Simulation summary

Within r²SCAN, an In atom (bonded to 5 O; 2.64 Å from the defect) at interstitial H (charge -1; as a hydroxyl; nearest metals Zn at 2.4 Å, In at 2.5 Å, In at 2.5 Å, In at 2.6 Å and Ga at 2.9 Å) in low-density amorphous structure of InGaZnO4 at 5.53 grams per cubic centimetre (remark: such values missed their lab check, which had only other elements; a learned potential made the glass; it may ionize in a larger cell; metals trap two of the electrons, and in HSE06 such forms are almost never as stable as charge +1) is found to have a QCC C_Q for In-115 of 343 MHz and a quadrupolar asymmetry parameter ηQ of 0.05. Within r²SCAN, C replacing O neighboring Ge replacing Si (C_O–Ge_Si) in quartz (silicon dioxide) in P3221, trigonal (in the q = -2 charge state) is found to have a net Bader charge of one oxygen atom located 3.1 Å from the centre of the defect of -1.48 e, a net Bader charge of one silicon atom located 3.2 Å from the centre of the defect of 3.24 e, a net Bader charge of one oxygen atom located 3.3 Å from the centre of the defect of -1.64 e, a net Bader charge on a single O atom 3.8 Å from the defect centre, 3rd highest in value among 3 inequivalent sites there of -1.64 e, an O Bader charge QB (single atom, 3.8 Å from defect centre, 2nd highest value among 3 types there) of -1.56 e and a Bader charge of one O atom 3.8 Å from the defect center (highest of 3 distinct values at that distance) of -1.48 e.